Calculations on GaAl$_3$P$_3$Bi (R3m) with DFT (PBEsol) yield an E$_{form}$ of -0.3 eV/atom.

With DFT (PBEsol), we obtain for Ti$_4$NiAl$_5$ (P4/mmm) an E$_{form}$ of -0.5 eV/atom.

With hybrid DFT (HSE06), we obtain for WMo$_2$Se$_2$Te$_4$ (P3m1) (remark: doubtful: it includes the strain energy of another functional's geometry) an E$_{form}$ of -0.4 eV/atom.

Calculations on LaFCl$_2$ (R3m) with rev-vdW-DF2 yield an E$_{form}$ of -3.2 eV/atom.